Computed values

formula & case & functional & remark & shortest Mo–Mo bond length [Å] & longest Mo–Mo bond length [Å] & d(Mo–N_ads) [Å] \\
\hline
clean Mo(110) surface & surface Mo atom (bonded to 10 Mo, and to N of the adsorbate; 0.1 Å above the adsorbate-free surface's top heavy atom; one of 5 alike) beside the adsorbed product of the step Ti(NMe2)3* → Ti(NMe2)2* + NMe2* (earlier: Ti(NMe2)4 dissociates at its bond to NMe2), 0.89 nm⁻² coverage & r2SCAN+rVV10 & the product may have lower forms & 2.67 & 3.28 & 2.22 \\